With r2SCAN+rVV10, we obtain for an orthorhombic (Pca2_1) ZrO₂(001) ferroelectric capacitor with Ti-terminated TiN(111) electrodes at zero bias (8 cation planes thick, rock-salt TiN strained to fit the film, abrupt single-domain model, polarization counted from cubic fluorite, with 1/2 O added for each outermost cation at its top interface, polarized toward the top interface, planes counted from the interface that the polarization points away from) (remark: not checked against measurements) a mean net Bader charge on the cations of cation layer 1 of 2.21 e, a mean net Bader charge on the cations of cation layer 2 of 2.67 e, a mean net Bader charge on the cations of cation layer 3 of 2.68 e, a mean net Bader charge on the cations of cation layer 4 of 2.68 e, a mean net Bader charge on the cations of cation layer 5 of 2.68 e and a mean net Bader charge on the cations of cation layer 6 of 2.65 e.

Calculations on tetragonal (P4mm) PbTiO₃(001) sandwiched between RuO₂-terminated SrRuO₃(001) electrodes under short-circuit conditions (17 cation planes thick, ending in PbO, cubic perovskite SrRuO3 strained to fit the film, abrupt single-domain model, with La in place of all the outermost cations at its top interface, polarized away from the top interface, planes counted from the interface that the polarization points away from) with r2SCAN+rVV10 (remark: not checked against measurements) yield a mean net Bader charge on the cations of cation layer 1 of 2.16 e, a mean net Bader charge on the cations of cation layer 2 of 2.31 e, a mean net Bader charge on the cations of cation layer 3 of 1.43 e, a mean net Bader charge on the cations of cation layer 4 of 2.30 e, a mean net Bader charge on the cations of cation layer 5 of 1.43 e and a mean net Bader charge on the cations of cation layer 6 of 2.30 e.

Calculations on a Pca2_1 Hf₀.₅Zr₀.₅O₂(111) ferroelectric capacitor with Pt(111) electrodes under short-circuit boundary conditions (6 cation planes thick, ordered alloy, fcc Pt strained to fit the film, abrupt single-domain model, polarization counted from cubic fluorite, with Al in place of all the outermost cations and 1/2 O removed for each outermost cation at its top interface, polarized toward the top interface, planes counted from the interface that the polarization points away from) with r2SCAN+rVV10 (remark: not checked against measurements; an electrode reconstructed) yield a mean net Bader charge on the cations of cation layer 1 of 2.63 e, a mean net Bader charge on the cations of cation layer 2 of 2.67 e, a mean net Bader charge on the cations of cation layer 3 of 2.67 e, a mean net Bader charge on the cations of cation layer 4 of 2.67 e, a mean net Bader charge on the cations of cation layer 5 of 2.67 e and a mean net Bader charge on the cations of cation layer 6 of 2.44 e.

With r2SCAN+rVV10, we obtain for a shorted capacitor of tetragonal (P4mm) PbZr0.5Ti0.5O3 (001) between TiC(001) electrodes (16 cation planes thick, ending in (Zr,Ti)O2 below and PbO above, ordered alloy, rock-salt TiC strained to fit the film, abrupt single-domain model, polarized toward the top interface, planes counted from the interface that the polarization points away from) (remark: not checked against measurements; the electrode is strained by up to 7.7%) a mean net Bader charge on the cations of cation layer 1 of 2.40 e, a mean net Bader charge on the cations of cation layer 2 of 1.40 e, a mean net Bader charge on the cations of cation layer 3 of 2.46 e, a mean net Bader charge on the cations of cation layer 4 of 1.40 e, a mean net Bader charge on the cations of cation layer 5 of 2.46 e and a mean net Bader charge on the cations of cation layer 6 of 1.40 e.

Calculations on a shorted Pt(110)/t-HfO₂(100) (P42/nmc)/Pt(110) capacitor (8 cation planes thick, clamped to the polar phase's lattice, pseudocubic indices, fourfold axis in the plane along the polar phase's long axis, fcc Pt strained to fit the film, abrupt single-domain model, planes counted from an interface, mean of both sides) with r2SCAN+rVV10 (remark: not checked against measurements; the electrode is strained by up to 6.2%; the film didn't stay uniform, so its phase and any polarization are only the starting ones; an electrode reconstructed) yield a mean net Bader charge on the cations of cation layer 1 of 2.54 e, a mean net Bader charge on the cations of cation layer 2 of 2.65 e, a mean net Bader charge on the cations of cation layer 3 of 2.65 e and a mean net Bader charge on the cations of cation layer 4 of 2.65 e.